Computed values

formula; symmetry; system; method; remark; surface energy [J m⁻²]; experiment
Ag₃Cl₄Li(100) surface; I4̄2m, no. 121; 11.6 Å thick film; HSE; -; 0.3; -
AuCu₄(110) surface; I4/mmm, no. 139; 5.8 Å thick film; GGA-PBEsol; -; 1.6; Cu0.8Au0.2 (alloy): mean surface energy 1.16 J/m² (1123 K)
LaO₄Ta(001) surface; I4₁/a, no. 88; 5.7 Å thick film; GGA-PBEsol; -; 0.7; -
NbW(100) surface; P4/nmm, no. 129; 11.3 Å thick film; r2SCAN+SOC; -; 2.8; -
CsSe₃V(110) surface; C222₁, no. 20; 6.5 Å thick film; r2SCAN+SOC; doubtful: it includes the strain energy of another functional's geometry; 0.1; -
Ti5TaIn4; P4/mmm; (110) surface, 8.3 Å film; GGA-PBEsol; -; 1.5; -
AlAu₃Pd₄(100) surface; I4/mmm, no. 139; 6.1 Å thick film; HSE; doubtful: it includes the strain energy of another functional's geometry; 1.3; -
AlGe₂Pt₇(100) surface; I4/mmm, no. 139; 7.9 Å thick film; DFT-LDA; doubtful: it includes the strain energy of another functional's geometry; 2.0; -
Ni₃Sb(111) surface; Pm3̄m, no. 221; 6.4 Å thick film; r²SCAN; -; 1.2; -
O₄TiV(110) surface; I4₁md, no. 109; 11.4 Å thick film; MACE-MPA-0 (machine-learned potential); -; 0.6; -
LaSb₂(100) surface; P4/nmm, no. 129; 13.6 Å thick film; DFT-LDA; doubtful: it includes the strain energy of another functional's geometry; 0.6; -
TiV₂(110) surface; I4/mmm, no. 139; 4.3 Å thick film; HSE; doubtful: it includes the strain energy of another functional's geometry; 2.4; -
Ag₂Pd(001) surface; Pnma, no. 62; 18.1 Å thick film; EAM (force field); -; 1.2; -
monoclinic CoLa₂MnO₆(010) surface; -; 10.8 Å thick film; SOGGA; doubtful: it includes the strain energy of another functional's geometry; 1.3; -
OSr₂Te(110) surface; Cmcm, no. 63; 16.2 Å thick film; MACE-MPA-0 (machine-learned potential); -; 0.5; -
Ni₈P(110) surface; I4/mmm, no. 139; 10.3 Å thick film; HSE; doubtful: it includes the strain energy of another functional's geometry; 2.0; -
CaLa₂Zn(001) surface; Immm, no. 71; 12.3 Å thick film; r²SCAN; -; 1.0; -
CaZn3Ge2; C2/m; (001) surface, 13.5 Å film; PET-OMAD-S (machine-learned potential); -; 0.6; -
Ba₉In₄(101) surface; I4/m, no. 87; 16.2 Å thick film; PET-OMAD-S (machine-learned potential); -; 0.3; -
ordered In₀.₇₅Ga₀.₂₅As(112̄0) surface; P3m1, no. 156; 10.5 Å thick film; r2SCAN+D4; -; 0.6; -
Pt₅Ru₃(110) surface; P4/mmm, no. 123; 9.6 Å thick film; PET-OMat-S (machine-learned potential); -; 2.3; -
Al₄MnPd₃(110) surface; P4/mmm, no. 123; 8.4 Å thick film; r²SCAN; -; 1.4; -
ThSi2-type Si₂Y(110) surface; I4₁/amd, no. 141; 8.3 Å thick film; rev-vdW-DF2; doubtful: it includes the strain energy of another functional's geometry; 0.9; -
NiO₄W(010) surface; P2₁/c, no. 14; 4.7 Å thick film; PET-OMat-S (machine-learned potential); -; 0.8; -